DFT results

the surface reaction IrO(CH2CHCHCH2)_ads → Ir(CH2CHCHCH2)_ads + O_ads on single-crystal Ir(111) was studied in rev-vdW-DF2, where its length of the breaking Ir-O bond in the transition state equals 2.42 angstrom, its magnitude of the TS imaginary frequency with the slab atoms held fixed equals 171 1/cm, its total net Bader charge of the adsorbed species in the TS geometry equals -0.57 e and its ZPE difference between transition state and initial state equals -0.02 eV.